First-principles data

H in Ir-doped Rh (2000 ppm Ir, 150 °C, +0.75 GPa) | DFT (PBE) (remark: positive pressure is hydrostatic tension) | migration barrier: 0.474 eV | trap's binding energy: -0.0125 eV